First-principles data

crystal & case & functional & remark & ²⁹Si a_iso [MHz] & ²⁹Si anisotropic hyperfine parameter b (with A∥ = a + 2b) [MHz] \\
\hline
Si & complex of a C interstitial defect and a substitutional Au atom, charge -2, spin 1/2, about Cs symmetry, nucleus: Si with 1 C at 1.81 Å and 3 Si at 2.34 to 2.42 Å, 1.81 Å from the atom with the most spin & HSE06 & the isotropic part lacks core polarization & 29.5 & -0.65 \\